formula	space group	method	result	experiment
rhombohedral MgHf2S3	R3m, No. 160	r²SCAN	density 7.71 g/cm³; E_coh 5.48 eV per atom; total density of states (TDOS) at EF 0.038 per eV per atom	-
tetragonal LaMg2Zn2	I4/mmm, No. 139	PBEsol	density 4.74 g/cm³; total density of states (TDOS) at EF 0.96 per eV per atom	-
trigonal Lu2CI2	P-3m1, No. 164	r2SCAN+rVV10	density 8.11 g/cm³; formation energy ΔEcp relative to the most competing phases -57 meV per atom; E_coh 5.13 eV per atom	-
trigonal TbAlGeTe	P3m1, No. 156	r²SCAN	density 6.03 g/cm³; formation energy ΔEcp relative to the most competing phases 40 meV per atom	-
orthorhombic Ba2BeSi3	Imm2, No. 44	r2SCAN+rVV10	density 4.19 g/cm³; formation energy ΔEcp relative to the most competing phases 13 meV per atom; E_coh 4.23 eV per atom; total density of states (TDOS) at EF 0.31 per eV per atom	-
orthorhombic rubidium chromate	Pnma, No. 62	r2SCAN+rVV10	density 3.80 g/cm³; formation energy ΔEcp relative to the most competing phases -193 meV per atom; E_coh 4.59 eV per atom	density 3.5 g/cm³ (orthorhombic)
orthorhombic K3PtGe4	Pmmn, No. 59	r2SCAN+rVV10	density 4.36 g/cm³; formation energy ΔEcp relative to the most competing phases 37 meV per atom; E_coh 3.44 eV per atom; total density of states (TDOS) at EF 0.18 per eV per atom	-
orthorhombic lithium rhodanide	Pnma, No. 62	r2SCAN+rVV10	density 1.85 g/cm³; E_coh 4.76 eV per atom	-
Ti2COF	P3m1	r2SCAN+rVV10	density 4.35 g/cm³; formation energy ΔEcp relative to the most competing phases 150 meV per atom; E_coh 6.60 eV per atom; total density of states (TDOS) at EF 0.39 per eV per atom	-
tetragonal KMgBi	P4/nmm, No. 129	HSE06	density 4.76 g/cm³; formation energy ΔEcp relative to the most competing phases 408 meV per atom	-
tetragonal ScAu2	I4/mmm, No. 139	PBE	density 12.98 g/cm³; formation energy ΔEcp relative to the most competing phases -121 meV per atom; E_coh 4.23 eV per atom; total density of states (TDOS) at EF 0.37 per eV per atom	-
orthorhombic ScRuP	Pnma, No. 62	r2SCAN+rVV10	density 6.56 g/cm³; E_coh 6.06 eV per atom; total density of states (TDOS) at EF 0.33 per eV per atom	-
tetragonal MgFe2B2	I4/mmm, No. 139	r²SCAN	density 5.25 g/cm³; formation energy ΔEcp relative to the most competing phases 99 meV per atom; E_coh 4.79 eV per atom; total density of states (TDOS) at EF 0.36 per eV per atom	-
trigonal BaMg2P2	P-3m1, No. 164	r²SCAN	density 3.28 g/cm³; formation energy ΔEcp relative to the most competing phases -118 meV per atom; E_coh 3.58 eV per atom	-
diyttrium carbide electride	-	r2SCAN+rVV10	density 4.58 g/cm³; formation energy ΔEcp relative to the most competing phases -66 meV per atom; E_coh 5.89 eV per atom; total density of states (TDOS) at EF 0.41 per eV per atom	-
monoclinic Zr2TiS4	C2/m, No. 12	PBEsol	density 4.66 g/cm³; total density of states (TDOS) at EF 0.64 per eV per atom	-
orthorhombic Cd3Po2S	Imm2, No. 44	r²SCAN	density 6.50 g/cm³; formation energy ΔEcp relative to the most competing phases 33 meV per atom; E_coh 2.23 eV per atom; total density of states (TDOS) at EF 0.00 per eV per atom	-
tetragonal Ti4Ag7Ga5	P4/mmm, No. 123	r2SCAN+rVV10	density 8.40 g/cm³; E_coh 3.83 eV per atom; total density of states (TDOS) at EF 0.439 per eV per atom	-
cubic Ti3ZnN	Pm-3m, No. 221	PBEsol	density 5.54 g/cm³; total density of states (TDOS) at EF 0.69 per eV per atom	-
hexagonal Re2AlB	P6_3/mmc, No. 194	r²SCAN	density 13.38 g/cm³; E_coh 6.29 eV per atom; total density of states (TDOS) at EF 0.80 per eV per atom	-
β-titanium(III) chloride	P6_3/mcm, No. 193	rev-vdW-DF2	density 2.71 g/cm³; formation energy ΔEcp relative to the most competing phases -62 meV per atom; total density of states (TDOS) at EF 0.66 per eV per atom	TiCl3 (hexagonal): density 2.64 g/cm³ (298 K)
Na2InO2F	P63/mmc	r²SCAN	density 4.74 g/cm³; E_coh 4.07 eV per atom	-
rhombohedral SrCaN	R3m, No. 160	r²SCAN	density 2.94 g/cm³; formation energy ΔEcp relative to the most competing phases 20 meV per atom; E_coh 3.66 eV per atom; total density of states (TDOS) at EF 0.27 per eV per atom	-
cubic AcNbO3	Pm-3m, No. 221	r²SCAN	density 8.80 g/cm³; formation energy ΔEcp relative to the most competing phases 210 meV per atom; E_coh 6.68 eV per atom; total density of states (TDOS) at EF 0.31 per eV per atom	-
Cu2CoRhO4	P-3m1	r²SCAN	density 6.84 g/cm³; formation energy ΔEcp relative to the most competing phases 33 meV per atom; E_coh 4.59 eV per atom	-
hexagonal yttrium monotelluride	P6_3/mmc, No. 194	r²SCAN	density 6.11 g/cm³; formation energy ΔEcp relative to the most competing phases -27 meV per atom; E_coh 4.75 eV per atom; total density of states (TDOS) at EF 0.40 per eV per atom	-
trigonal Ag5GaO2	P-3m1, No. 164	r²SCAN	density 9.07 g/cm³; formation energy ΔEcp relative to the most competing phases 22 meV per atom; E_coh 3.55 eV per atom; total density of states (TDOS) at EF 0.16 per eV per atom	-
trigonal Ca2GeAsCl5	P3m1, No. 156	r2SCAN+rVV10	density 2.76 g/cm³; formation energy ΔEcp relative to the most competing phases 53 meV per atom; E_coh 4.00 eV per atom	-
orthorhombic LaCuC2	Amm2, No. 38	r2SCAN+rVV10	density 6.54 g/cm³; formation energy ΔEcp relative to the most competing phases 170 meV per atom; E_coh 6.03 eV per atom; total density of states (TDOS) at EF 0.23 per eV per atom	-
orthorhombic Na2AuSb	Cmcm, No. 63	r²SCAN	density 5.89 g/cm³; formation energy ΔEcp relative to the most competing phases -51 meV per atom; E_coh 2.58 eV per atom	-
ScS	P63/mmc	r²SCAN	density 3.58 g/cm³; E_coh 5.51 eV per atom; total density of states (TDOS) at EF 0.428 per eV per atom	ScS (NaCl type, Fm-3m): density 3.66 g/cm³ (298 K)
rhombohedral NiMoN2	R3m, No. 160	r²SCAN	density 8.05 g/cm³; E_coh 5.26 eV per atom; total density of states (TDOS) at EF 0.01 per eV per atom	-